Calculated properties

* glassy Ga₂O₃, O atom (bonded to 3 Ga at 1.88 to 1.90 Å) (the 3rd highest in coupling of 3 such), pristine, quenched model 1: LAK on r²SCAN geometries (remark: such values missed their lab check; a learned potential made the glass; the sign means little, as η is near 1) ¹⁷O quadrupolar coupling constant C_Q -3.04 MHz
* low-density a-InGaZnO₄ (ρ = 5.24 g/cm³), O atom (neighbours Ga at 1.80 Å (which has 3 O), Zn at 1.93 Å (4 O), Zn at 1.95 Å (4 O); 2.88 Å from the defect) at an O vacancy holding two H (charge 0; as two H on metals; the missing O was bonded to 2 Ga and 1 Zn; nearest metals Ga at 1.7 Å, Ga at 1.9 Å, Zn at 3.4 Å, In at 3.9 Å and Ga at 4.1 Å): HSE06 on r²SCAN geometries (remark: such values missed their lab check; a learned potential made the glass) ¹⁷O quadrupolar coupling constant C_Q -5.11 MHz, quadrupole asymmetry parameter η 0.83
* amorphous phase of In-Ga-Zn-O with 1:3:6 cation stoichiometry, O atom (bonded to 1 In, 1 Ga and 1 Zn; 3.80 Å from the defect) at an O vacancy (charge 0; the missing O was bonded to 2 In, 1 Ga and 1 Zn; nearest metals Zn at 1.8 Å, In at 1.8 Å, Ga at 2.3 Å, In at 2.6 Å and Zn at 3.3 Å): r2SCAN (remark: such values missed their lab check; a learned potential made the glass; it may ionize in a larger cell) ¹⁷O quadrupolar coupling constant C_Q 6.03 MHz, quadrupole asymmetry parameter η 0.38
* amorphous phase of In-Ga-Zn-O with 5:1:6 cation stoichiometry, O atom (bonded to 2 In and 2 Zn; 3.15 Å from the defect) at interstitial H (charge -1; as a hydroxyl; nearest metals Zn at 2.1 Å, In at 2.4 Å, Zn at 2.5 Å, Zn at 2.6 Å and Zn at 2.9 Å): HSE06 on r²SCAN geometries (remark: such values missed their lab check; a learned potential made the glass; the structure isn't a minimum in HSE06; it may ionize in a larger cell; metals trap two of the electrons, and in HSE06 such forms are almost never as stable as charge +1; includes a lasting rearrangement of the glass) ¹⁷O quadrupolar coupling constant C_Q -2.63 MHz
* amorphous In-Ga-Zn oxide (In:Ga:Zn = 4:1:1), O atom (bonded to 2 In and 2 Ga; 2.45 Å from the defect) at an O vacancy holding one H (charge -1; as H on metal; the missing O was bonded to 3 In and 1 Ga; nearest metals In at 1.6 Å, In at 1.7 Å, In at 2.5 Å, In at 3.3 Å and In at 3.4 Å): HSE06 on r²SCAN geometries (remark: such values missed their lab check; a learned potential made the glass; it may ionize in a larger cell; metals trap two of the electrons, and in HSE06 such forms are almost never as stable as charge +1) ¹⁷O quadrupolar coupling constant C_Q -2.30 MHz
* amorphous phase of In-Ga-Zn-O with 2:1:1 cation stoichiometry, O atom (bonded to 4 In; to 3 In without the defect; 2.98 Å from the defect) at an O vacancy holding two H (charge +2; as one H on metal and a hydroxyl; the missing O was bonded to 3 In; nearest metals In at 1.9 Å, In at 2.1 Å, In at 2.3 Å, In at 3.1 Å and Ga at 3.3 Å): LAK on r²SCAN geometries (remark: such values missed their lab check; a learned potential made the glass) ¹⁷O quadrupolar coupling constant C_Q 3.25 MHz
* amorphous GaZnO_x (Ga/Zn = 2/1), O atom (bonded to 3 Ga; 2.59 Å from the defect) at an O vacancy (charge +2; the missing O was bonded to 3 Ga; nearest metals Ga at 2.2 Å, Ga at 2.2 Å, Ga at 2.8 Å, Ga at 3.3 Å and Zn at 3.4 Å): LAK on r²SCAN geometries (remark: such values missed their lab check; a learned potential made the glass; includes a lasting rearrangement of the glass) ¹⁷O quadrupolar coupling constant C_Q 6.15 MHz
* amorphous phase of In-Ga-Zn-O with 3:2:1 cation stoichiometry, O atom (bonded to 2 In and 1 Ga at 1.88 to 2.24 Å), pristine, quenched model 1: LAK on r²SCAN geometries (remark: such values missed their lab check; a learned potential made the glass) ¹⁷O quadrupolar coupling constant C_Q 4.93 MHz
* amorphous phase of In-Ga-Zn-O with 10:1:1 cation stoichiometry, O atom (bonded to 4 In at 2.17 to 2.41 Å), pristine, quenched model 2: r2SCAN (remark: such values missed their lab check; a learned potential made the glass) ¹⁷O quadrupolar coupling constant C_Q -2.74 MHz, quadrupole asymmetry parameter η 0.33
* amorphous In-Ga-Zn oxide (In:Ga:Zn = 2:1:2), O atom (bonded to 3 In and 1 Zn; 2.89 Å from the defect) at an O vacancy holding one H (charge -1; as H on metal; the missing O was bonded to 2 In and 2 Zn; nearest metals In at 2.2 Å, In at 2.2 Å, Zn at 2.5 Å, Zn at 2.9 Å and Zn at 3.0 Å): r2SCAN (remark: such values missed their lab check; a learned potential made the glass; it may ionize in a larger cell; metals trap two of the electrons, and in HSE06 such forms are almost never as stable as charge +1; includes a lasting rearrangement of the glass) ¹⁷O quadrupolar coupling constant C_Q -3.12 MHz, quadrupole asymmetry parameter η 0.66
* amorphous phase of In-Ga-Zn-O with 1:1:2 cation stoichiometry, O atom (bonded to 1 Ga and 2 Zn; 3.18 Å from the defect) at interstitial H (charge -1; as a hydroxyl; nearest metals Zn at 2.3 Å, Zn at 2.4 Å, In at 2.5 Å, Ga at 2.6 Å and Ga at 2.8 Å): r2SCAN (remark: such values missed their lab check; a learned potential made the glass; it may ionize in a larger cell; metals trap two of the electrons, and in HSE06 such forms are almost never as stable as charge +1; the sign means little, as η is near 1) ¹⁷O quadrupolar coupling constant C_Q 3.84 MHz, quadrupole asymmetry parameter η 0.91
* amorphous phase of In-Ga-Zn-O with 3:1:2 cation stoichiometry, O atom (bonded to 2 In and 1 Zn; to 3 In without the defect; 3.84 Å from the defect) at interstitial H (charge +1; as a hydroxyl; nearest metals Zn at 2.3 Å, Zn at 2.4 Å, In at 2.6 Å, In at 2.6 Å and In at 2.8 Å): HSE06 on r²SCAN geometries (remark: such values missed their lab check; a learned potential made the glass) ¹⁷O quadrupolar coupling constant C_Q 4.72 MHz
* amorphous Ga-Zn oxide (Ga:Zn = 1:2), O atom (bonded to 1 Ga and 2 Zn; to 1 Ga and 3 Zn without the defect; 1.64 Å from the defect) at interstitial H (charge -1; as a hydroxyl; nearest metals Ga at 2.3 Å, Ga at 2.5 Å, Ga at 2.6 Å, Zn at 3.1 Å and Zn at 3.1 Å): LAK on r²SCAN geometries (remark: such values missed their lab check; a learned potential made the glass; metals trap two of the electrons, and in HSE06 such forms are almost never as stable as charge +1) ¹⁷O quadrupolar coupling constant C_Q 3.09 MHz
* amorphous In-Ga-Zn oxide (In:Ga:Zn = 5:1:3), O atom (bonded to 1 In, 1 Ga and 2 Zn; 3.12 Å from the defect) at interstitial H (charge +1; as a hydroxyl; nearest metals Zn at 2.4 Å, In at 2.5 Å, In at 2.8 Å, In at 3.0 Å and In at 3.1 Å): HSE06 on r²SCAN geometries (remark: such values missed their lab check; a learned potential made the glass) ¹⁷O quadrupolar coupling constant C_Q -1.81 MHz
* amorphous phase of In-Ga-Zn-O with 1:2:1 cation stoichiometry, O atom (bonded to 1 In and 2 Ga; 2.56 Å from the defect) at an O vacancy (charge +2; the missing O was bonded to 3 Ga; nearest metals Ga at 2.5 Å, Ga at 2.6 Å, Ga at 2.8 Å, Zn at 3.5 Å and Ga at 3.6 Å): r2SCAN (remark: such values missed their lab check; a learned potential made the glass; includes a lasting rearrangement of the glass) ¹⁷O quadrupolar coupling constant C_Q 5.26 MHz, quadrupole asymmetry parameter η 0.81
* amorphous In-Zn oxide (In:Zn = 2:1), O atom (bonded to 4 In; 2.46 Å from the defect) at an O vacancy holding one H (charge -1; as H on metal; the missing O was bonded to 3 In and 1 Zn; nearest metals Zn at 1.8 Å, In at 1.8 Å, In at 2.2 Å, Zn at 2.9 Å and In at 3.2 Å): LAK on r²SCAN geometries (remark: such values missed their lab check; a learned potential made the glass; it may ionize in a larger cell; metals trap two of the electrons, and in HSE06 such forms are almost never as stable as charge +1) ¹⁷O quadrupolar coupling constant C_Q 2.67 MHz